Computed values

WC gives a neutral Li-on-Na antisite in NaLiMnS2 in P1 (30-atom cell, from the pure elements) (remark: doubtful: it includes the strain energy of another functional's geometry) an E$_{form}$ of 0.07 eV. r²SCAN+SOC gives Y$_4$AgIn in P4/mmm an electronic DOS in a window of about ±0.4 eV centered on the Fermi energy of 1.141 states/eV per atom. DFT (r2SCAN) predicts that a neutral nitrogen vacancy (site 2 of 6) in Ga$_3$AlN$_3$P in P3m1 (48-atom supercell) has an average displacement of first-nearest-neighbor atoms away from the defect site of 0.038 Å and a maximum change in position of a host atom of 0.145 Å. MACE-MPA-0 (machine-learned potential) predicts that the (10$\bar{1}$0) surface of CaSn$_2$Te$_3$ in P$\bar{3}$m1 (11.6 Å thick) has a surface energy γ of 0.31 J/m^2. PET-MAD-S 1.6 (machine-learned potential) gives copper substituting for niobium in A15 triniobium aluminide (1 of 24 replaced) a substitution energy of 0.74 eV. DFT (r2SCAN) predicts that cadmium substituting for gold in La$_3$AuGa$_3$Ge$_2$ in P31m (1 of 6 replaced) has a substitution energy of 0.92 eV. DFT (r2SCAN) gives the (010) surface of ScAlO3 in P21/m (9.7 Å film) an electron affinity of 1.44 eV. hybrid DFT (HSE06) predicts that the (0 0 1) surface of Al$_2$VO$_5$ in Cmcm (9.6 Å thick) has an electron affinity of 3.94 eV. PET-OMat-S (machine-learned potential) predicts that CaCo$_2$SiGe in I4mm has a ΔH$_f$ of -0.54 eV/atom. DFT (PBEsol) gives europium substituting for strontium in Sr$_2$Mg$_5$In$_3$ in C222 (1 of 6 replaced) a substitution energy of 0.02 eV. hybrid DFT (HSE06) predicts that tin substituting for arsenic (site 1 of 3) in ordered In$_{0.4}$Ga$_{0.6}$As$_{0.6}$Sb$_{0.4}$ in Cm (1 of 9 replaced) has a calculated max. energy gap near E$_F$ of 0.258 eV and a calculated gap between the highest occupied and lowest unoccupied levels of 0.000 eV. LAK gives chalcopyrite lithium aluminum telluride (remark: doubtful: it includes the strain energy of another functional's geometry) a ΔH$_f$ of -0.79 eV/atom. WC predicts that the (1 1 0) surface of Mg$_2$CuAl in P4mm (8.5 Å thick) has an electronic DOS in a window of about ±0.2 eV centered on the Fermi energy of 0.442 states/eV per atom. hybrid DFT (HSE06) predicts that TiHf$_2$NbC$_4$ in R3m has an electronic DOS in a window of about ±0.2 eV centered on the Fermi energy of 0.187 states/eV per atom. DFT (r2SCAN) predicts that a neutral zinc vacancy (site 2 of 2) in MgTiRh$_4$Zn$_2$ in P4/mmm (32-atom cell, μ$_i$ = μ$_i$(pure element)) has an E$_{form}$ of 3.08 eV. TM predicts that NdAl₂Ge₂ in P3̄m1 has an electronic DOS in a window of about ±0.2 eV centered on the Fermi energy of 0.660 states/eV per atom, a spin polarisation in the vicinity of the Fermi level of 64.27 % and a maximum site-projected spin moment of 3.125 μB. r²SCAN+SOC predicts that a neutral C vacancy (next to 3 Hf and 3 Zr) in Hf2ZrC3 in C2/m (24-atom cell) has an electronic DOS in a window of about ±0.4 eV centered on the Fermi energy of 0.193 states/eV per atom. DFT (PBEsol) predicts that TiCo$_2$Ga in Fm$\bar{3}$m has an electronic DOS in a window of about ±0.4 eV centered on the Fermi energy of 0.577 states/eV per atom, a spin polarisation in the vicinity of the Fermi level of 39.40 % and a maximum site-projected spin moment of 0.577 μB. hybrid DFT (HSE06) predicts that the (1 1 0) surface of PtAgO$_2$ in C2/m (8.8 Å thick) (remark: doubtful: it includes the strain energy of another functional's geometry) has a surface energy γ of 2.00 J/m^2. PET-MAD-S 1.6 (machine-learned potential) gives the (11$\bar{2}$0) surface of FrZnBi in P$\bar{6}$m2 (9.4 Å thick) a surface energy γ of 0.30 J/m^2. DFT (r2SCAN) gives the (11$\bar{2}$0) surface of ordered In$_{0.8}$Al$_{0.2}$P$_{0.8}$Sb$_{0.2}$ in Cm (8.4 Å thick) a surface energy γ of 0.56 J/m^2. rev-vdW-DF2 gives the (11-20) surface of Ca2MgO3 in P-3m1 (6.5 Å film) a calculated minimum vertical band gap of 2.164 eV. hybrid DFT (HSE06) gives the (1 0 0) surface of TiPd$_7$ in I4/mmm (5.8 Å thick) a calculated VBM–CBM gap of 0.00 eV. DFT (PBEsol) gives CrAu$_3$ in I4/mmm an electronic DOS in a window of about ±0.4 eV centered on the Fermi energy of 0.353 states/eV per atom and a maximum site-projected spin moment of 3.684 μB.